COOH on (CH₃)₃CN/Mo(110) at a precoverage of 2.9 (CH₃)₃CN/nm², cell cross-section 1.75 nm^2 by r²SCAN+rVV10//rev-vdW-DF2 (remark: the same calculation in rev-vdW-DF2 missed its lab check on clean surfaces; the clean surface's cell may differ in width) => change in adsorption energy from the clean surface (positive if weaker) 0.19 eV
NH₂NH adsorbed at Ru(10-15) with 2.4 nm⁻² of pre-adsorbed Me-amd, 1.69 nm² cell, Me-amd: N,N'-dimethylacetamidinate by r²SCAN+rVV10//rev-vdW-DF2 (remark: the same calculation in rev-vdW-DF2 missed its lab check on clean surfaces; the clean surface was searched harder than the layer; the clean surface's cell may differ in width) => change in adsorption energy from the clean surface (positive if weaker) 0.70 eV